Calculated properties

According to DFT (r2SCAN), an O vacancy holding one H (charge 0; as H on metal; the missing O was bonded to 2 In and 1 Ga; nearest metals In at 1.9 Å, Ga at 2.0 Å, In at 2.2 Å, Zn at 3.9 Å and Zn at 3.9 Å) in amorphous InGaZnO4 of low density (5.53 g/cm³) (remark: not checked against measurements; a learned potential made the glass; this form is never the stable one in HSE06) has an rms EPR linewidth ΔB_rms (whole pattern, In, Ga and H hyperfine structure) of 314.2 mT, a second-moment width √M_2 of the full In, Ga and H ESR hyperfine envelope omitting the nucleus with the largest share of M_2 of 183.5 mT and a participation ratio (PR) of the spin density as a fraction of a roughly 170-atom cell of 0.052.
According to HSE06 on r²SCAN geometries, an O vacancy holding one H (charge 0; as H on metal; the missing O was bonded to 2 Ga and 2 Zn; nearest metals Ga at 1.6 Å, Ga at 1.7 Å, Zn at 2.1 Å, Zn at 2.4 Å and Zn at 2.9 Å) in amorphous Ga-Zn oxide (Ga:Zn = 1:1) (remark: not checked against measurements; a learned potential made the glass; this form is never the stable one in HSE06) has an rms EPR linewidth ΔB_rms (whole pattern, In, Ga and H hyperfine structure) of 33.2 mT, a second-moment width √M_2 of the full In, Ga and H ESR hyperfine envelope omitting the nucleus with the largest share of M_2 of 5.0 mT and a participation ratio (PR) of the spin density as a fraction of a roughly 160-atom cell of 0.061.
According to DFT (r2SCAN), an O vacancy (charge +1; the missing O was bonded to 2 In and 1 Zn; nearest metals Zn at 1.7 Å, In at 1.8 Å, In at 2.3 Å, In at 3.3 Å and Zn at 3.6 Å) in amorphous indium-zinc oxide (1:2 In:Zn) (remark: not checked against measurements; a learned potential made the glass; this form is never the stable one in HSE06) has an rms EPR linewidth ΔB_rms (whole pattern, In, Ga and H hyperfine structure) of 210.5 mT, a second-moment width √M_2 of the full In, Ga and H ESR hyperfine envelope omitting the nucleus with the largest share of M_2 of 7.0 mT and a participation ratio (PR) of the spin density as a fraction of a roughly 160-atom cell of 0.070.
At the LAK on r²SCAN geometries level, interstitial H (charge 0; with one electron trapped on metals) in amorphous Ga2O3 (remark: not checked against measurements; a learned potential made the glass; such forms are almost never the stable ones; some sites may ionize in a larger cell) shows a SD of the complete ESR hyperfine pattern from In, Ga and H (4-site average) of 113.7 mT, an rms width of the whole ESR spectrum from In, Ga and H hyperfine splittings (smallest of 4 sites) of 99.0 mT, a standard deviation σ of the entire electron paramagnetic resonance spectrum due to indium, gallium and hydrogen hyperfine splittings, largest of 4 sites of 134.7 mT and a 1σ spread over 4 sites in the rms width of the full EPR spectrum due to In, Ga and H hyperfine splittings of 15.7 mT.